Calculated properties

Crystal, Symmetry, Method, Lowest optical phonon at the zone centre (negative if imaginary) [cm⁻¹]
Ti4MoCu3, P4/mmm, GGA-PBEsol, 73.92